Simulation summary

formula & symmetry & system & theory & remark & result \\
\hline
cubic Ca3PCl3 & - & +2.4% shear strain between [110] and [001] & GGA-PBE & - & strain energy 1.059 meV atom⁻¹; τ_shear 0.528 GPa \\
SnSiO3 & Amm2 & - & LDA & - & mean atomic volume 12.7 Å³ per atom \\
ordered Sn0.25Ge0.75 & P63mc & +3% uniaxial strain along [0001] & SCAN & - & density of electronic states g(E) within roughly 0.2 eV on either side of the Fermi level 0.064 states/eV per atom \\
Al3PAs2 & Imm2 & +2% uniaxial strain along [010], other dimensions held & GGA-PBEsol & - & calculated band gap E_g 1.24 eV \\
NbRh2 intermetallic & P6422 & at 4.5 GPa & GGA-PBE & - & density of electronic states g(E) within roughly 0.2 eV on either side of the Fermi level 0.902 states/eV per atom \\
Hf4CN & I-4m2 & -0.75% biaxial strain in the (001) plane & PET-OMat-S (machine-learned potential) & - & strain energy 2.314 meV atom⁻¹; average in-plane stress (tensile positive) -3.099 GPa \\
ZrSn3S4Se4 & P3m1 & +1.2% biaxial strain in the (0001) plane & LDA & doubtful: the gap is so narrow that the bands may be crossed or inverted & calculated band gap E_g 0.14 eV \\
L12 Cu3Ag & Pm-3m & +2% biaxial strain in the (001) plane, other dimensions held & GGA-PBEsol & without LO-TO splitting & ω_max(Γ) 213 cm⁻¹ \\
Ag3Sb & Pmm2 & -2% uniaxial strain along [001] & GGA-PBEsol & - & density of electronic states g(E) within roughly 0.2 eV on either side of the Fermi level 0.287 states/eV per atom; mean carrier speed at the Fermi energy 9.400 10⁵ m/s; strain energy 1.380 meV atom⁻¹; uniaxial stress (tension positive) -1.019 GPa \\
Fe3Zn4 intermetallic & C2/m & - & MACE-MPA-0 (machine-learned potential) & doubtful: it relaxed to a cell whose proportions differ from the given one's by over 8% & wavenumber of the lowest-lying optical phonon at the Brillouin zone centre (negative if imaginary) 98.52 cm⁻¹ \\
BaPb2Bi2 intermetallic & P-3m1 & - & LAK & doubtful: it relaxed to a cell whose proportions differ from the given one's by over 8% & conduction-band effective mass 0.27 m0 \\
ordered Ga0.75Al0.25N & P3m1 & -0.8% uniaxial strain along [0001] & PBEsol+D3 & - & hole effective mass (harmonic mean over directions) 0.578 m0; strain energy 0.759 meV atom⁻¹; uniaxial stress (tension positive) -2.734 GPa \\